Computed values

Au2CuIn2Sn in R3m by SOGGA (remark: doubtful: it includes the strain energy of another functional's geometry) => E_form -0.10 eV per atom
barium strontium zirconium oxide Ba₅SrZrO₈ in Immm, No. 71 by GGA-PBEsol => E_form -2.84 eV per atom
intermetallic ZnMnSn in P4/nmm, No. 129 by PET-OMat-S (machine-learned potential) (remark: not the ground state) => E_form 0.00 eV per atom
ordered In₀.₅Al₁.₅Ru in P4/mmm, No. 123 by PET-OMAD-S (machine-learned potential) (remark: doubtful: it relaxed to a cell whose proportions differ from the given one's by over 8%) => E_form -0.44 eV per atom
Ge3Se5O in P1 by SevenNet-0 (machine-learned potential) => E_form -0.41 eV per atom
Zr4PtCu in I422 by MS-PBEl => E_form -0.50 eV per atom
KBeP in P-6m2 by HSE => E_form -0.49 eV per atom
intermetallic Zn₂RuGa₃ in R3̄m, No. 166 by PET-OMat-S (machine-learned potential) => E_form -0.04 eV per atom
intermetallic RuCuNiAl₃ in P3m1, No. 156 by GGA-PBEsol => E_form -0.52 eV per atom
Ga₄P₂AsSb in Pmm2, No. 25 by r²SCAN => E_form -0.39 eV per atom
Zn7S3SeTe3 in R3m by PET-OMat-S (machine-learned potential) => E_form -0.59 eV per atom
hafnium vanadium phosphide Hf₃VP₄ in P3m1, No. 156 by LDA => E_form -1.22 eV per atom